{"formula": "cesium thallium bromide Cs4TlBr6", "sg": "P4/mnc", "xc": "r2SCAN+rVV10", "density [g/cm³]": 4.68, "energy above competing phases [meV/atom]": 45, "cohesive energy [eV/atom]": 2.96}
{"formula": "intermetallic Pd12PtCu6", "sg": "R-3", "xc": "r2SCAN meta-GGA", "density [g/cm³]": 11.61, "energy above competing phases [meV/atom]": 19, "cohesive energy [eV/atom]": 4.19, "states at Fermi level [per eV per atom]": 1.17}
{"formula": "barium strontium niobium oxide Ba3SrNb2O9", "sg": "P63/mmc", "xc": "r2SCAN meta-GGA", "density [g/cm³]": 5.53, "energy above competing phases [meV/atom]": 13, "cohesive energy [eV/atom]": 6.26}
{"formula": "cesium dysprosium silver telluride CsDy2Ag3Te5", "sg": "Cmcm", "xc": "r2SCAN+rVV10", "density [g/cm³]": 6.97, "energy above competing phases [meV/atom]": -16}
{"formula": "ordered GeTe0.5S0.5", "sg": "Pmc21", "xc": "r2SCAN+D4", "density [g/cm³]": 5.03, "energy above competing phases [meV/atom]": 73}
{"formula": "Th2C2S", "sg": "C2/c", "xc": "r2SCAN meta-GGA", "density [g/cm³]": 9.04, "energy above competing phases [meV/atom]": -68, "cohesive energy [eV/atom]": 7.19, "states at Fermi level [per eV per atom]": 0.35}
{"formula": "thallium titanium oxide Tl2Ti2O7", "sg": "Fd-3m", "xc": "r2SCAN meta-GGA", "density [g/cm³]": 7.87, "energy above competing phases [meV/atom]": 85, "cohesive energy [eV/atom]": 5.13, "states at Fermi level [per eV per atom]": 0.03}
{"formula": "cerium holmium silicide CeHoSi", "sg": "I4/mmm", "xc": "r2SCAN+rVV10", "density [g/cm³]": 7.80, "energy above competing phases [meV/atom]": -16, "states at Fermi level [per eV per atom]": 1.16}